Within RPBE//r²SCAN+rVV10, the ligand transfer F* + SiBr4 → Br* + SiFBr3, which hands Br to a top Al atom (originally bonded to 4 F and 2 O) on a-AlOF (1.39 nm² cell) (remark: not checked against measurements; includes a rearrangement after desorption; one site of one small amorphous model; the starting site has a lower form) is found to have an E_des(product) of -1.34 eV.

The etch step (*Si)3Si(OH) + HF(g) + HF(g) → (*Si)2SiF(OH) + *SiH + HF(g) (HF breaking the Si-Si back bond, with a second HF as the proton's relay) on OH-functionalized silicon (111) with a single Si-OH bond at each outermost atom (1.15 nm² cell) was studied in rev-vdW-DF2//r²SCAN+rVV10 (remark: not checked against measurements; a better way to the gas may need less), where its E_des of the gaseous product equals 0.45 eV.